Calculations on a (010) slab of orthorhombic Gd₂Si₂O₇ (space group No. 62) (outermost layer Gd, subsurface 2 O) with DFT (r2SCAN) yield an energy of occupied surface states above the valence band maximum of 0.15 eV, a bulk CBM minus lowest unoccupied surface-state energy of 1.62 eV and an isotropic surface stress f (tensile positive) of -0.4 N/m.
With DFT (r2SCAN), we obtain for a (130) slab of orthorhombic LaSi₂P₆ (space group No. 36) (outermost layer P, subsurface P and 3 P, from the bulk band edges) an ionization potential of 5.04 eV.
Calculations on trigonal Ba₂PoI₂ (space group No. 164) with r2SCAN+rVV10 yield an exfoliation energy per unit area of 10.0 meV Å⁻², an E_exf per atom of 46 meV/atom and an ionization potential of the 2D sheet of 6.23 eV.
With hybrid DFT (HSE06), we obtain for a substitutional chlorine impurity at the selenium site (Cl_Se) in monoclinic Hg₂P₂Se₆ (space group No. 15) (site 8f at 0.21 0.11 0.16) a (1+/1−) defect level above the top of the valence band of 1.30 eV and a (1+/1−) defect level below the bottom of the conduction band of 0.60 eV.
Calculations on a (111) slab of monoclinic CaO₂ (calcium oxide) (space group No. 15) (outermost layer O, subsurface Ca, O and O) with DFT (r2SCAN) yield a surface energy of 0.79 J m-2.
With DFT (r2SCAN), we obtain for a (10-10) slab of silver subfluoride (Ag₂F) (space group No. 164) (outermost layer a half layer of F, subsurface Ag) an isotropic surface stress f (tensile positive) of 0.8 N/m.
Calculations on a substitutional chlorine impurity at the sulfur site (Cl_S) in 1T-PtS₂ with r2SCAN+rVV10 with HSE06 band edges yield a (1+/0) defect level above the top of the valence band of 0.77 eV and a donor ionization energy (1+/0) of 0.45 eV.
With hybrid DFT (HSE06), we obtain for a (02-27) slab of rhombohedral Ba₃Sc₄O₉ (barium scandium oxide) (space group No. 148) (outermost layer Ba (out of Ba₃Sc₄O₇), subsurface O, Ba₂Sc₄O₇ (out of Ba₃Sc₄O₇) and O, from the bulk band edges) an ionization potential of 4.37 eV.